We ran the RPA on formation and cohesion (on r²SCAN's orbitals) on TaB in Fm-3m and found that its formation energy from exact exchange plus RPA correlation (EXX+RPA) is -0.68 eV atom⁻¹ and its RPA cohesive energy is 7.51 eV atom⁻¹.